Computed values

crystal & system & method & remark & result \\
\hline
amorphous SiO$_{2}$ with 4.1 OH/nm² & Mo(CO)6 adsorbed on a full inhibitor layer of benzotriazole (bound by benzotriazole + OH* → C6H4N3* + H2O; 2.1 per nm²), less one molecule per cell,, 1.45 nm² supercell & optB88-vdW//r²SCAN+rVV10 & not checked against measurements; one patch of a glass that a learned potential made; the reference layer relaxed to a lower form; the slab has a lower form & molecular adsorption energy (negative if bound) -0.77 eV \\
amorphous InGaZnO$_{4}$ generated with a cooling rate of 3 K/ps & O atom (bonded to 2 In and 1 Zn; 3.73 Å from the defect) at interstitial H (charge -1; as a hydroxyl; nearest metals Ga at 2.4 Å, In at 2.5 Å, Zn at 2.6 Å, In at 2.6 Å and Ga at 3.5 Å) & LAK on r²SCAN geometries & such values missed their lab check; a learned potential made the glass; metals trap two of the electrons, and in HSE06 such forms are almost never as stable as charge +1; includes a lasting rearrangement of the glass & quadrupole coupling C_Q of ¹⁷O 4.62 MHz \\
Ru (0001), bare & tricarbonyl(1,3-cyclohexadiene)ruthenium adsorbed, 1.01 nm² supercell & optB88-vdW//r²SCAN+rVV10 & not checked against measurements & molecular adsorption energy (negative if bound) -3.28 eV \\